CdCu2SiS4 (Pc, monoclinic) was studied in DFT-r2SCAN, where its net magnetic moment equals 0.00 μB per atom.
The (20-1) surface of Li3Ta8Ir8Al3Sn5 (Cm) was studied in DFT-r2SCAN (remark: may be polar), where its surface energy equals 2.27 J/m².
Within r²SCAN (on a learned potential's structures, which DFT didn't relax again where its forces were small, with any size correction from that potential's own relaxations), magnesium orthotellurate (Mg3TeO6) (R3, rhombohedral) is found to have a migration barrier for O by vacancies along the easiest path of 1.92 eV.
1T-chromium disulfide was studied in r²SCAN+rVV10, where its formation energy equals -0.76 eV per atom.
Within DFT-r2SCAN, Cu as a dilute alloying solute in AlB2-type zirconium diboride is found to have a heat of solution of Cu of 0.87 eV, a heat of solution of Cu at saturation of 1.14 eV, a change of volume by one atom of Cu of 9.1 Å³ and an excess of the heat at saturation over that from the element of 0.27 eV.
the (301) TiZr4Ge3 surface (I4/mcm, tetragonal) was studied in DFT-r2SCAN, where its surface energy equals 1.89 J/m².
IrScSr3O6 (R-3c, rhombohedral) was studied in DFT-r2SCAN, where its calculated band gap equals 2.83 eV.
Ti13S14 (Pm, monoclinic) was studied in DFT-r2SCAN (remark: the magnetic order is undecided), where its largest atomic moment equals 0.25 μB, its magnetisation equals 0.00 T, its size of the spin polarisation at Fermi level equals 0.00 % and its lead of parallel spins over the best other order equals -4 meV per magnetic atom.
Within HSEsol, Hg23Mg7LiBS32 (Cm, monoclinic) is found to have a calculated band gap of 1.39 eV.
Within r²SCAN+rVV10, Hf2Tl3BBi2 (P-3m1, trigonal) is found to have a volume of 25.5 Å³ per atom.
Within r²SCAN+D4, Ta3S2 (I4/mmm, tetragonal) is found to have a calculated band gap of 0.00 eV.
Within r²SCAN+rVV10, the (110) Ge3AsTe4 surface (Imm2, orthorhombic) is found to have a surface energy of 0.28 J/m².
Within r²SCAN+rVV10, W2V2O11 (C2/m, monoclinic) is found to have a calculated band gap of 1.37 eV.
Ta2FeOsAl2 (C2/m) was studied in r²SCAN, from the Fermi surface, where its mean plasma frequency equals 3.77 eV.
Within DFT-r2SCAN, IrBa3O6 (C2/m, monoclinic) is found to have a density of 6.91 g/cm³, an energy above competing phases of -8 meV/atom and a cohesive energy of 5.25 eV/atom.
Within r²SCAN+rVV10, the (10-11) CrSi2-type niobium digermanide surface is found to have a work function of 4.61 eV.
Pt5Y3Se (I4/mmm, tetragonal) was studied in DFT-r2SCAN, where its density equals 12.35 g/cm³, its energy above competing phases equals 25 meV/atom, its cohesive energy equals 6.16 eV/atom and its states at Fermi level equals 0.55 per eV per atom.
As measured, Nd2Ge2O7 (phase not stated) has a density of 6.16 g/cm³. Within DFT-r2SCAN, Nd2Ge2O7 (Fd-3m) is found to have a density of 6.90 g/cm³ and an energy above competing phases of 75 meV/atom.
CuLi2Cs3Te3 (P-1, triclinic) was studied in r²SCAN+rVV10, where its volume equals 34.3 Å³ per atom.
Within r²SCAN+U, V2SiO5 (P-1) is found to have a largest atomic moment of 1.53 μB, a magnetisation of 0.00 T and a lead of parallel spins over the best other order of -32 meV per magnetic atom.
the (110) Pd2Co2Ta3 surface (I4/mmm, tetragonal) was studied in DFT-r2SCAN, where its work function equals 4.57 eV.
Within DFT-r2SCAN, GaMoB (Cmcm, orthorhombic) is found to have a shear modulus of 133 GPa and a Young's modulus of 333 GPa.
MoTi3N5 (Cm, monoclinic) was studied in DFT-r2SCAN, where its volume equals 10.2 Å³ per atom.
Within DFT-HSE06, Al2Ag2Se3S (C2, monoclinic) is found to have a calculated least direct gap of 2.49 eV, a calculated band gap with spin-orbit coupling of 2.45 eV, a density of 4.68 g/cm³ and an energy above competing phases of 4 meV/atom.